Pd2AuCu2, (001) film, about 9 Å thick ({110} on the underlying tetragonal axes) by DFT (r2SCAN) => E$_{vac}$ − E$_F$ 4.58 eV
HfZrAg (P4/mmm), (110) surface, 6.8 Å film by DFT (r2SCAN) => E$_{vac}$ − E$_F$ 3.76 eV
Ti2Ni2GeSi (Pmc21), (010) surface, 14.0 Å film by r2SCAN+rVV10 => E$_{vac}$ − E$_F$ 4.01 eV
Pd2NiGe4 (R-3m), (11-20) surface, 7.7 Å film by hybrid DFT (HSE06) => E$_{vac}$ − E$_F$ 4.65 eV
PtGaSi (P4/nmm), (101) surface, 10.1 Å film by DFT (PBEsol) => E$_{vac}$ − E$_F$ 4.78 eV
Fe$_5$Ni$_6$Ge, (001)-oriented film, ca. 10 Å thick, in the ordered crystal's own setting, outermost Fe sites occupied by Co by GAM => E$_{vac}$ − E$_F$ 4.36 eV
TiAlN (I-4m2), (100) surface, 4.2 Å film by DFT-LDA => E$_{vac}$ − E$_F$ 3.28 eV
CuSe$_2$, (10$\bar{1}$0)-oriented film, thickness t ≈ 10 Å by DFT-LDA => E$_{vac}$ − E$_F$ 5.29 eV
Sc$_3$NiZn$_2$ (100) surface (Cmmm, no. 65), 11.6 Å thick by HISS => E$_{vac}$ − E$_F$ 3.66 eV
Sr$_4$Mg$_3$Zn$_2$, (110)-oriented film, ca. 8 Å thick, in the ordered crystal's own setting, outermost Zn sites occupied by Ga by DFT (r2SCAN) => E$_{vac}$ − E$_F$ 2.74 eV
Bi3S4 (R-3m), sheet, 1 layer by HSEsol (remark: doubtful) => E$_{vac}$ − E$_F$ 4.88 eV
Ir$_3$Co$_4$ (11$\bar{2}$0) surface (R3m, no. 160), 6.6 Å thick by DFT (PBEsol) => E$_{vac}$ − E$_F$ 4.69 eV
RbCo$_3$O$_6$ (010) surface (C2/m, no. 12), 4.2 Å thick by DFT (PBEsol) => E$_{vac}$ − E$_F$ 5.32 eV
CaCo$_4$Sn$_6$, (001)-oriented film, ca. 9 Å thick, in the ordered crystal's own setting, outermost Sn sites occupied by Pb by DFT (PBEsol) => E$_{vac}$ − E$_F$ 4.28 eV
V$_4$In$_2$CN (10$\bar{1}$0) surface (P$\bar{3}$m1, no. 164), 12.9 Å thick by DFT (PBEsol) => E$_{vac}$ − E$_F$ 3.79 eV
TaRh$_2$ (001) surface (Cmcm, no. 63), 9.7 Å thick by vdW-DF2 => E$_{vac}$ − E$_F$ 4.97 eV